1. monoclinic Dy2GeO5 in C2/c: DFT (r2SCAN) electron density of states mass 0.45 m_e, effective density of conduction states at 300 K 7.5e+18 per cm³, distance to the next conduction band 1.19 eV, hole mass 3.8 m_e, hole density of states mass 7.4 m_e, effective density of valence states at 300 K 5.1e+20 per cm³
2. cubic Rb2AgPBr6 in Fm-3m: r²SCAN+rVV10 electron density of states mass 0.64 m_e, effective density of conduction states at 300 K 1.3e+19 per cm³, distance to the next conduction band 2.45 eV, hole mass 0.33 m_e, hole density of states mass 0.93 m_e, effective density of valence states at 300 K 2.3e+19 per cm³
3. alphaII-VO(PO4): r²SCAN+rVV10 electron density of states mass 5.3 m_e, effective density of conduction states at 300 K 3.1e+20 per cm³, distance to the next conduction band 0.00 eV, hole mass 2.2 m_e, hole density of states mass 2.4 m_e, effective density of valence states at 300 K 9.5e+19 per cm³
4. K2PuSi2O6 in R-3m: DFT (r2SCAN) electron density of states mass 21 m_e, effective density of conduction states at 300 K 2.5e+21 per cm³, distance to the next conduction band of its spin 0.30 eV, hole mass 2.1 m_e, hole density of states mass 1.9 m_e, effective density of valence states at 300 K 6.4e+19 per cm³
5. monoclinic Sr8Ge3N4 in Cc: r²SCAN+rVV10 electron density of states mass 0.17 m_e, effective density of conduction states at 300 K 1.8e+18 per cm³, distance to the next conduction band 0.68 eV, hole mass 0.98 m_e, hole density of states mass 1.8 m_e, effective density of valence states at 300 K 6.3e+19 per cm³
6. triclinic Cs4Fe2S5 in P-1: r²SCAN+rVV10 electron density of states mass 18 m_e, effective density of conduction states at 300 K 1.9e+21 per cm³, distance to the next conduction band of its spin 0.08 eV, hole mass 19 m_e, hole density of states mass 11 m_e, effective density of valence states at 300 K 9.4e+20 per cm³
7. cubic Na10CaSn12 in I-43m: DFT (r2SCAN) electron density of states mass 2.4 m_e, effective density of conduction states at 300 K 9.5e+19 per cm³, distance to the next conduction band 0.26 eV, hole mass 1.0 m_e, hole density of states mass 4.7 m_e, effective density of valence states at 300 K 2.6e+20 per cm³
8. Ag2CoGaF7 weberite: r²SCAN+U electron density of states mass 0.52 m_e, effective density of conduction states at 300 K 9.4e+18 per cm³, distance to the next conduction band of its spin 1.87 eV, hole mass 8.0 m_e, hole density of states mass 6.5 m_e, effective density of valence states at 300 K 4.2e+20 per cm³
9. Bi2(SO4)3 in C2/c: DFT (r2SCAN) electron density of states mass 3.7 m_e, effective density of conduction states at 300 K 1.8e+20 per cm³, distance to the next conduction band 0.03 eV, hole mass 4.7 m_e, hole density of states mass 8.7 m_e, effective density of valence states at 300 K 6.5e+20 per cm³
10. monoclinic LiCaAlN2 in P21/c: DFT (r2SCAN) electron density of states mass 1.8 m_e, effective density of conduction states at 300 K 5.9e+19 per cm³, distance to the next conduction band 0.00 eV, hole mass 1.5 m_e, hole density of states mass 3.3 m_e, effective density of valence states at 300 K 1.5e+20 per cm³
11. Cs2NaRuOF5 in I4mm: DFT (r2SCAN) electron density of states mass 17 m_e, effective density of conduction states at 300 K 1.7e+21 per cm³, distance to the next conduction band of its spin 0.00 eV, hole density of states mass 27 m_e, effective density of valence states at 300 K 3.5e+21 per cm³, distance to the next valence band of its spin 0.31 eV
12. monoclinic MnFeF5 in C2/c: r²SCAN+U electron density of states mass 13 m_e, effective density of conduction states at 300 K 1.2e+21 per cm³, distance to the next conduction band of its spin 0.01 eV, distance to the conduction bottom of the other spin 3.06 eV, hole mass 1.7 m_e, hole density of states mass 2.1 m_e